DFT results

[r2SCAN meta-GGA] AlZn2AuSr in #44: N_4d(E_F) of Sr in states/(eV·Sr atom) = 0.78, N_5d(E_F) of Au in states/(eV·Au atom) = 0.089, N_3d(E_F) of Zn in states/(eV·Zn atom) = 0.010, N_3p(E_F) of Al in states/(eV·Al atom) = 0.67